Simulation summary

r2SCAN + T-matrix and Boltzmann transport gives Na incorporated on the C sublattice in beta-SiC (charge +2, 1 unpaired electron, Na relaxed off the site, no free-carrier scattering, 1e20 defects/cm³) (remark: this method missed its lab check on dopants that give free carriers; the defect's scattering is probably a little low; leaves out scattering by the defect's spin or reorientation; rough, as an atom is too loosely held to be harmonic) a lattice thermal conductivity at 300 K (free paths limited by boundaries to 20 nm) of 27.3 W/(m K), a lattice thermal conductivity at 300 K (free paths limited by boundaries to 100 nm) of 54.9 W/(m K) and a lattice thermal conductivity at 300 K (free paths limited by boundaries to 1000 nm) of 85.5 W/(m K).